Calculated properties

Q: What does r2SCAN+rVV10 give for SrAgBi2 in I4/mmm?
A: The DOS(EF) (with SOC) is 0.39 per eV per atom.